Compound; Space group; Case; Theory; Migration barrier [eV]
Ruddlesden–Popper Sr3Ti2O7; I4/mmm; Sr migration by the vacancy mechanism, charge: 2, path: the easiest; HSE06 on a learned potential's paths; 1.69